Computed values

compound & symmetry & system & method & result \\
\hline
BaZn2As2 & P-3m1 & -2% biaxial strain in the (0001) plane & PET-OMAD-S (machine-learned potential) & energy relative to the unstrained structure 6.536 meV atom⁻¹; mean in-plane stress σ∥ (positive = tensile) -2.345 GPa \\
AgNi3Sn3 intermetallic & #8 & - & r2SCAN & average volume per atom 17.3 Å³/atom \\
manganese iron selenide (MnFeSe2) & #115 & +1.5% [001] uniaxial strain & r²SCAN+D3(BJ) & mean lateral strain ε_lat -0.135 % \\
BaSbAs2 & C2/m & at 2 GPa & PBEsol & N(E) within ~0.2 eV of EF 0.156 states/eV per atom \\